Calculated properties

[r2SCAN meta-GGA] Ca-Rh-Zn compound Ca₃Rh₂Zn₃ (No. 63): volume per atom = 21.1 Å³ per atom
[r2SCAN meta-GGA] Gd₅Ge₃O (No. 193): magnetic moment per atom = 4.01 μ_B/atom
[r2SCAN meta-GGA] titanium manganese silicide TiMnSi₄ (No. 3): minimum manganese–silicon bond distance d_min = 2.47 Å, shortest Si–Si distance = 2.48 Å, minimum titanium–silicon bond distance d_min = 2.52 Å
[r2SCAN meta-GGA] Y5Rh2Au2 (Cmce): electronic density of states N(EF) with SO coupling = 0.67 per eV per atom
[r2SCAN meta-GGA] Ba-Ag-Ga compound Ba₂Ag₅Ga₅ (No. 38): volume-normalized absorption cross section of a small nanosphere in water (400–700 nm) = 15 μm²/μm³, volume-normalized absorption cross section of a small nanosphere in water (700–1350 nm) = 4.7 μm²/μm³
[r2SCAN with spin–orbit coupling] C₈H₄ClN₂OTl (No. 14): energy separation of the spin-split valence bands = 0.00 meV, k-linear spin-splitting coefficient of the valence band = 0.00 eV Å, SOC-induced conduction-band spin splitting = 0.00 meV, spin-splitting strength α in the conduction band = 0.00 eV Å
[r2SCAN meta-GGA] ordered Hf₀.₇₅Zr₀.₂₅Ru (No. 47): elastic constant C44 = 144 GPa, elastic constant C55 = 82.6 GPa, elastic constant C66 = 82.8 GPa
[r2SCAN+rVV10] Ra₃InS₄Cl (No. 140): electric field gradient (EFG) Vzz at indium nuclei = -4.22 ×10²¹ V/m², EFG asymmetry parameter η at the In site = 0.00, magnitude of CQ(In) = 78.9 MHz, position of the highest-frequency peak in the indium NQR spectrum = 13.1 MHz, electric field gradient (EFG) Vzz at sulfur nuclei = 7.68 ×10²¹ V/m², EFG asymmetry parameter η at the S site = 0.21